Calculations on gaseous SnF3Br (name: bromotrifluorotin) with binary-encounter-Bethe (BEB) theory on G0W0 levels//ωB97X-D3(BJ) (remark: not checked against measurements) yield a total ionisation cross section σ_ion for 15 eV electrons of 0.518 Å², a total ionisation cross section σ_ion for 20 eV electrons of 2.48 Å², a total ionisation cross section σ_ion for 30 eV electrons of 5.71 Å², a total ionisation cross section σ_ion for 50 eV electrons of 8.72 Å², a total ionisation cross section σ_ion for 70 eV electrons of 9.70 Å² and a total ionisation cross section σ_ion for 100 eV electrons of 9.85 Å².

Calculations on gaseous B(O)Me (name: methyloxoboron) with binary-encounter-Bethe (BEB) theory on G0W0 levels//ωB97X-D3(BJ) (remark: not checked against measurements) yield a total ionisation cross section σ_ion for 15 eV electrons of 0.270 Å², a total ionisation cross section σ_ion for 20 eV electrons of 1.56 Å², a total ionisation cross section σ_ion for 30 eV electrons of 3.60 Å², a total ionisation cross section σ_ion for 50 eV electrons of 5.46 Å², a total ionisation cross section σ_ion for 70 eV electrons of 5.98 Å² and a total ionisation cross section σ_ion for 100 eV electrons of 5.98 Å².